According to MACE-MPA-0 (machine-learned potential), In$_{3}$Al$_{2}$As$_{3}$Sb$_{2}$ (R3m, rhombohedral) (+3% (10$\bar{1}$0) biaxial strain, out-of-plane dimension fixed) (remark: without LO-TO splitting) has a highest Γ-point phonon frequency of 300 1/cm.
According to r²SCAN+D3(BJ), AlB$_{2}$N$_{2}$P (P3m1, trigonal) has an E$_{f}$ of -0.58 eV/atom.